First-principles data

Compound & Symmetry & Case & Method & Remark & Substitutional energy [eV] \\
\hline
MgP₂ & #33 & Te on the P site (site 2 of 2), 1-in-16 replacement & DFT (LDA) & doubtful: it includes the strain energy of another functional's geometry & 1.06 \\
ordered InP₀.₄As₀.₂Sb₀.₄ & #8 & Se on the P site, 1-in-6 replacement & BEEF-vdW & doubtful: it includes the strain energy of another functional's geometry & -0.26 \\